AlH3F(ads) → AlH2F(ads) + H(ads) on Al-terminated RuAl(100) by RPBE//rev-vdW-DF2 -> activation barrier relative to the adsorbed reactant 0.93 eV
N–Si bond cleavage in adsorbed SiN on Mo(110), leaving N* and Si* by r2SCAN+rVV10//rev-vdW-DF2 (remark: the same calculation in rev-vdW-DF2 missed its lab check) -> activation barrier relative to the adsorbed reactant 0.30 eV
the reaction (CH3)3CN* → CH3C(CH2)(CH3)N* + H* on Si-terminated tetragonal MoSi2(112) by optB88-vdW//rev-vdW-DF2 (remark: the same calculation in rev-vdW-DF2 missed its lab check) -> activation barrier relative to the adsorbed reactant 1.91 eV
dissociation of CHCHC* into C2H2* and C* on Mo/N-terminated β-Mo2N(001) by optB88-vdW//rev-vdW-DF2 (remark: the same calculation in rev-vdW-DF2 missed its lab check; the surface itself rearranges) -> activation barrier relative to the adsorbed reactant 0.75 eV
reaction Cu(hfac)* → Cu* + hfac* on Al-terminated θ-CuAl2(001), hfac: hexafluoroacetylacetonate by r2SCAN+rVV10//rev-vdW-DF2 (remark: the same calculation in rev-vdW-DF2 missed its lab check; the surface itself rearranges; an earlier saddle may be higher) -> activation barrier relative to the adsorbed reactant 0.53 eV
the reaction CH3NH2* → CH2NH2* + H* on Si-terminated tetragonal WSi2(112) by RPBE//rev-vdW-DF2 -> activation barrier relative to the adsorbed reactant 1.67 eV, Ea,app (from the gas-phase reactant) 0.92 eV
bond-breaking step CH2C(C)C(C)CH2O* → CH2C(C)C(C)CH2* + O* on oxygen-precovered ruthenium (0001), 11.8 O nm⁻², 1.02 nm² of surface per periodic cell by rev-vdW-DF2 (remark: this method missed its lab check on clean surfaces' barriers) -> activation barrier relative to the adsorbed reactant 0.71 eV, reverse activation barrier from the separately adsorbed products 1.61 eV, transition-state energy relative to that on the clean surface, both referenced to the gas phase 3.57 eV
CH3CO* → CH3* + CO* on Rh(211) by rev-vdW-DF2 (remark: this method missed its lab check) -> activation barrier relative to the adsorbed reactant 0.79 eV
decomposition of adsorbed CHNH2 to adsorbed NH2 and adsorbed CH on Al/Rh-terminated RhAl(110) by rev-vdW-DF2 (remark: this method missed its lab check) -> activation barrier relative to the adsorbed reactant 1.00 eV
C2H2* dissociation to 2 CH* on the Al termination of Al3Ti(110) by optB88-vdW//rev-vdW-DF2 (remark: the same calculation in rev-vdW-DF2 missed its lab check) -> activation barrier relative to the adsorbed reactant 0.70 eV, Ea,app (from the gas-phase reactant) -1.52 eV
reaction Ti(CH3)2Cp2* → Ti(CH3)Cp2* + CH3* on Si-terminated C49-TiSi2(021) (axes a < c < b) by r2SCAN+rVV10//rev-vdW-DF2 (remark: the same calculation in rev-vdW-DF2 missed its lab check; only an estimate, as no saddle converged) -> activation barrier relative to the adsorbed reactant 0.33 eV, Ea,app (from the gas-phase reactant) -1.08 eV
formation of cyclo[C(CHC)CCCHCH]* and H* from cyclo[C(CHC)CCHCHCH]* on the Ir(111) facet by RPBE//rev-vdW-DF2 -> activation barrier relative to the adsorbed reactant 0.84 eV
reaction Ti(N(CH3)2)2(NH)Cl2* → Ti(N(CH3)2)2Cl2* + NH* on N/Ti-terminated TiN(100) by r2SCAN+rVV10//rev-vdW-DF2 (remark: the same calculation in rev-vdW-DF2 missed its lab check) -> activation barrier relative to the adsorbed reactant 2.31 eV
the reaction Ta(NH2)F* → Ta(NH2)* + F* on N-terminated ε-TaN(10-11) by rev-vdW-DF2 (remark: this method missed its lab check) -> activation barrier relative to the adsorbed reactant 1.06 eV
Nb(CH3)Cl(ads) → Nb(CH3)(ads) + Cl(ads) on Si-terminated NbSi2(10-12) by optB88-vdW//rev-vdW-DF2 (remark: the same calculation in rev-vdW-DF2 missed its lab check) -> activation barrier relative to the adsorbed reactant 0.72 eV
the reaction SiHOCH(CH2N(CH3)2)(CH3)* → dmap* + SiH* on Ni/Si-terminated NiSi(111), dmap: 1-dimethylamino-2-propoxide by RPBE//rev-vdW-DF2 (remark: the surface itself rearranges; the saddle has no imaginary mode on a rigid slab; the barrier may be too low, as DFT didn't follow the whole path) -> activation barrier relative to the adsorbed reactant 0.03 eV